1. single Cu adatom on monolayer MoS2 under 3% of biaxial tension: r2SCAN+rVV10 (remark: may depend on the cell and k-mesh) shortest distance to an S atom at the most stable adsorption site 2.22 Å, adatom z coordinate at its ground-state site, with the clean surface's topmost atom at z = 0 1.10 Å, QTAIM (Bader) charge at the minimum-energy site 0.57 e, magnitude of the adatom's Hirshfeld magnetic moment (spin only) at the lowest-energy site 0.03 Bohr magnetons